DFT results

1. Mg4ZnO5 (R-3m), -3% biaxial strain in the (10-10) plane: SevenNet-l3i5+D3(BJ) (machine-learned potential) strain energy per atom 18.89 meV atom⁻¹, direction-averaged in-plane stress σ$_{ip}$ (positive for tension) -11.37 GPa
2. BaMgTe$_2$O$_7$ (Ama2), +3% [100] uniaxial strain: HSE06@PBE calculated E$_g$^dir 3.693 eV